First-principles data

| compound | space group | system | functional | remark | result |
|---|---|---|---|---|---|
| Y2Ni2In | P4/mbm | r2SCAN structure | r2SCAN | - | ballistic conductance per unit area across the (001) plane 0.508 ×10¹⁵ S/m²; ballistic conductance per unit area across the (100) plane 0.411 ×10¹⁵ S/m²; ballistic conductance per unit area across the (110) plane 0.452 ×10¹⁵ S/m²; ballistic conductance per unit area across the (101) plane 0.523 ×10¹⁵ S/m²; ballistic conductance per unit area across the (111) plane 0.536 ×10¹⁵ S/m² |
| amorphous 1:3:2 indium-gallium-zinc oxide | - | O atom (bonded to 1 In, 1 Ga and 1 Zn; to 2 In and 1 Zn without the defect; 2.48 Å from the defect) at interstitial H (charge -1; as H on metal; nearest metals Zn at 1.7 Å, In at 1.8 Å, Ga at 2.8 Å, In at 3.2 Å and Zn at 3.2 Å) | r2SCAN | such values missed their lab check; a learned potential made the glass; the structure isn't a minimum in HSE06; usually not the lowest form at this charge; the sign means little, as η is near 1 | C_Q(¹⁷O) -5.33 MHz; η (EFG) 0.94 |
| Hf2CuGe4 | Cmcm | r2SCAN structure, axes c < a < b | r2SCAN | - | ρ₀λ product along a (constant mean free path approximation) 16.7 ×10⁻¹⁶ Ω m²; ρλ along the b axis at constant λ 46.7 ×10⁻¹⁶ Ω m²; (ρ₀λ)_c, constant mean free path 19.1 ×10⁻¹⁶ Ω m²; ρλ (constant λ, from direction-averaged σ) 22.4 ×10⁻¹⁶ Ω m² |
| m-HfO2(-111), clean surface | - | reaction Hf* + WCl6(g) → [1 W in Hf's place, with 2 Cl adsorbed]* + HfCl4(g) at a top Hf atom (originally bonded to 6 O), 1.31 nm² cell | RPBE//r2SCAN+rVV10 | not checked against measurements | reaction energy for the conversion step -1.41 eV |
| RuAl | Pm-3m | vacancy-mediated migration of Mn, on Ru's site, paired with a vacancy of Ru | r2SCAN | this method missed its lab check; an upper bound | diffusion activation energy at constant vacancy concentration 2.16 eV |
| CoAl | Pm-3m | free-standing 1.8 nm thick (110) film, 9 atomic layers, 300 K, current along [001] | r2SCAN on rescaled PBEsol geometries | not checked against measurements | ballistic conductance divided by width (G_b/W) 12.5 G₀/nm; area-specific ballistic conductance G_bal/A 0.539 ×10¹⁵ S/m²; area-normalized ballistic conductance relative to bulk 1.30; CRTA conductivity divided by the bulk value at identical τ 1.00 |
| β-Si3N4 | P63/m | N_i defect, charge -1, C1 symmetry, local vibrational mode: the 2nd highest of 2 found about its light atoms, mostly of atoms other than the defect's N, in a phonon gap | r2SCAN | its lab check passed, but had no case like this; the structure may be metastable in r2SCAN; the defect has a further local mode, which wasn't calculated; may lie within the host's longitudinal optical band | harmonic ¹⁴N → ¹⁵N isotope shift for the defect N atom -1.1 1/cm |
| Mo(CH2CHCHCH2)(CH2CHCHCH) on the (110) surface of molybdenum | - | - | r2SCAN+rVV10//rev-vdW-DF2 | the same calculation in rev-vdW-DF2 missed its lab check | E_form (ref. Mo(s), CH4(g), H2(g)) 5.79 eV |